Calculated properties

Within r2SCAN, Al1 Co1 Ni1 Ta1 in F$\bar{4}$3m is found to have a shear modulus of 91.4 GPa and a Young's modulus of 238 GPa. Within r2SCAN, Al2 Mo1 Ti3 in P4/mmm is found to have a shear modulus of 56.4 GPa and a Young's modulus of 148 GPa. NaCl-type PaP was studied in r2SCAN, where its shear modulus equals 67.2 GPa and its Young's modulus equals 173 GPa. Within r2SCAN, Co3Te4 in Fd-3m is found to have a shear modulus of 38 GPa and a Young's modulus of 95 GPa. HgGaBiSe in P63mc was studied in r2SCAN+rVV10, where its shear modulus equals 19 GPa and its Young's modulus equals 50 GPa. Na4 Sn1 Te4 in P$\bar{4}$2$_{1}$c was studied in r2SCAN, where its shear modulus equals 7 GPa and its Young's modulus equals 19 GPa. Within r2SCAN, V2FeAl in F-43m is found to have a shear modulus of 93 GPa and a Young's modulus of 229 GPa. Within r2SCAN, Ir1 Mg3 O6 in Ia$\bar{3}$ is found to have a shear modulus of 78 GPa and a Young's modulus of 200 GPa.